First-principles data

- the reaction SiI3* → SiI2* + I* on Si-terminated HfSi(210) (axes b < c < a): rev-vdW-DF2 (remark: not checked against measurements; an adsorbate has partly split) ΔE_rxn (species adsorbed separately) -0.39 eV
- elementary step CH3CH2NHCH3* → CH3CHNHCH3* + H* at the Co/Si-terminated (110) surface of CoSi2: r²SCAN+rVV10//rev-vdW-DF2 (remark: not checked against measurements) ΔE_rxn (species adsorbed separately) -0.28 eV
- otherwise clean GaP(110), reaction Ga(CH3)2* → GaCH3* + CH3* (decomposition of an adsorbed fragment; the group's CH3 moves to a surface Ga atom that is bonded to its site, and its Ga atom bonds to a surface Ga atom that is bonded to its site) at two bonded surface atoms (Ga-CH3 and P-Ga(CH3)2), slab area 1.25 nm² per cell: rev-vdW-DF2//r²SCAN+rVV10 (remark: not checked against measurements) ΔEr 0.14 eV
- reaction Ti(N(CH3)2)* + H* → Ti* + HN(CH3)2* on Si/Ti-terminated Ti5Si3(0001): r²SCAN+rVV10//rev-vdW-DF2 (remark: this method puts whole depositions too far uphill; run without spin, with rev-vdW-DF2's change with spin added; the program warned about an electronic state) ΔE_rxn (species adsorbed separately) 1.66 eV